Calculated properties

When a Si vacancy with added 2 H near the interface of SiO2 on the polar faces of 4H-SiC (3.2 Å into the 4H-SiC from interface 1, the Si face, (0001), of 4H-SiC against SiO2) is calculated with TASK (remark: one site in one model; shallow levels aren't counted; a broken-symmetry spin state), the stable charge state at the VBM of 4H-SiC is 0.00 e and the q at EF = E_CBM (4H-SiC) is -2 e.